{"compound": "Sc2Au2Tl", "space_group": "P4/mbm", "method": "the RPA on formation and cohesion (on PBEsol's orbitals)", "atomisation energy per atom within the random phase approximation (RPA) [eV atom⁻¹]": 3.83, "RPA formation energy [eV atom⁻¹]": -0.67}
{"compound": "Li5Cu2O13", "space_group": "P1", "method": "DFT (PBE)", "volume [Å3/atom]": 11}
{"compound": "VFeNiO4", "space_group": "Pnma", "method": "r²SCAN+U", "magnetization M [μB/atom]": 0.0, "measured": "VFeNiO4 (spinel, Fd-3m): saturation moment per atom 0.1 μB"}
{"compound": "HgPt(CN)2", "space_group": "P21", "method": "r²SCAN+rVV10", "density ρ [g cm⁻³]": 5.99, "E_compound − E_competing phases [meV atom⁻¹]": 388, "cohesive energy (E_coh) [eV atom⁻¹]": 4.97}
{"compound": "OsPb2Br6", "space_group": "P2_1/c", "method": "hybrid DFT (HSE06)", "calculated Eg^dir [eV]": 2.04}
{"compound": "Ra2ZnWO6", "space_group": "P63mc", "method": "hybrid DFT (HSE06)", "calculated Eg^dir [eV]": 4.78}
{"compound": "LuCl3", "space_group": "C2/m", "method": "hybrid DFT (HSE06)", "calculated E_gap [eV]": 6.5}
{"compound": "MgGeO4H2", "space_group": "P2_1/c", "method": "r²SCAN+rVV10", "G-modulus [GPa]": 116, "Young's modulus [GPa]": 285}
{"compound": "FeCO3", "space_group": "C2/c", "method": "r²SCAN+U+V (U and V by linear response)", "highest r2SCAN+U+V on-site magnetic moment [μ_B]": 3.54}
{"compound": "NiMnBr4", "space_group": "P21212", "method": "r²SCAN+U+rVV10", "density ρ [g cm⁻³]": 4.91}
{"compound": "CsSrTeCl", "space_group": "P4/nmm", "method": "DFT (r2SCAN)", "density ρ [g cm⁻³]": 4.05, "E_compound − E_competing phases [meV atom⁻¹]": 41, "cohesive energy (E_coh) [eV atom⁻¹]": 3.61}
{"compound": "Ir2Ni4MoW", "space_group": "P4/mmm", "method": "DFT (r2SCAN)", "density ρ [g cm⁻³]": 14.73, "cohesive energy (E_coh) [eV atom⁻¹]": 5.89, "total density of states (TDOS) at EF [per eV per atom]": 0.81}
{"compound": "ClF5", "space_group": "Cmc2_1", "method": "DFT (r2SCAN)", "density ρ [g cm⁻³]": 2.48, "E_compound − E_competing phases [meV atom⁻¹]": -202, "cohesive energy (E_coh) [eV atom⁻¹]": 1.61}
{"compound": "AgInSn2S6", "space_group": "I41/amd", "method": "DFT (r2SCAN)", "calculated Eg^dir [eV]": 1.30}
{"compound": "PbPd2Y2", "space_group": "P4/mbm", "method": "DFT (PBE)", "enthalpy of formation [eV atom⁻¹]": -0.8}
{"compound": "V2O5", "space_group": "Cc", "method": "DFT (r2SCAN)", "density ρ [g cm⁻³]": 2.27, "E_compound − E_competing phases [meV atom⁻¹]": 45, "cohesive energy (E_coh) [eV atom⁻¹]": 5.80, "measured": "V2O5 (orthorhombic, Pmmn): density 3.36 g/cm³, cohesive energy 3802 kJ/mol, or 5.629 eV per atom (atomization energy at 0 K)"}